Calculated properties

Compound, Symmetry, Functional, Remark, Result
W7Mo, No. 166, r²SCAN, -, formation energy per atom 0.00 eV/atom
CsNbN2, No. 122, r²SCAN+rVV10, -, calculated electronic band gap 2.09 eV
Mg2HfN3, No. 12, r²SCAN, the magnetic order is undecided, largest atom-resolved magnetic moment 0.18 Bohr magnetons; Js 0.10 T; absolute spin polarisation at the Fermi level 32 %; E(lowest non-FM order) − E(FM) 1 meV per magnetic atom
CaPt3P, No. 129, GGA-PBEsol, -, shear modulus 64 GPa; tensile modulus 170 GPa
CaPrGe3, No. 63, r²SCAN, -, shear modulus 19 GPa; tensile modulus 52 GPa
Sn7Ge9O24, No. 146, r²SCAN, -, cell volume per atom 15.3 Å³/atom
Bi5Se8, No. 166, r²SCAN+rVV10, -, B0 33 GPa
CoAlO3, No. 12, r²SCAN, -, crystal density 4.79 g cm⁻³; energy relative to the most stable decomposition products 90 meV atom⁻¹; E_coh 5.59 eV/atom